Simulation summary

1. SrSe3 [Pc, no. 7]: r2SCAN meta-GGA (remark: without LO-TO splitting) highest zone-center phonon frequency 258 cm-1